bare Co(0001), surface Co atom (bonded to 9 Co, and to C and W of the adsorbate; 0.1 Å above the adsorbate-free surface's top heavy atom; one of 2 alike) beside intact adsorbed W(CO)6, coverage 1.19 per nm² / PBEsol ΔSCF on r2SCAN+rVV10 geometries (remark: its lab check passed, but had no case like this; at best metastable, as a reacted form is lower; about the mean of a spin-split line) / Co 2p3/2 relative binding energy (substrate line set to zero): 0.10 eV
bare CoSi2(111), ending in a Si-Co-Si trilayer, surface Co atom (bonded to 7 Si, and to Ru of the adsorbate; 0.7 Å below the adsorbate-free surface's top heavy atom) beside intact adsorbed RuO4, coverage 0.91 per nm² / PBEsol ΔSCF on r2SCAN+rVV10 geometries (remark: its lab check passed, but had no case like this; partly dissociated, with a bond stretched by over 18%; may be in another magnetic state; at best metastable, as a reacted form is lower; a bond of the surface opens) / Co 2p3/2 relative binding energy (substrate line set to zero): -0.14 eV